Calculated properties

In3Ga3Sb2P4 in Cm, -0.8% biaxial strain in the (001) plane / DFT-r2SCAN / lattice constant a: 15.47 Å / lattice parameter b: 4.119 Å / lattice constant c: 9.889 Å / D_calc: 5.039 g/cm3 / average nearest-neighbor distance: 2.466 Å / minimum distance from Sb to its nearest neighbors: 2.594 Å
SrZrAs2O8 in C2/m, #12 / DFT-r2SCAN / lattice constant a: 8.452 Å / lattice parameter b: 5.604 Å / lattice constant c: 7.600 Å / D_calc: 4.216 g/cm3 / average nearest-neighbor distance: 1.782 Å / angle β between the conventional lattice vectors a and c: 92.16 degrees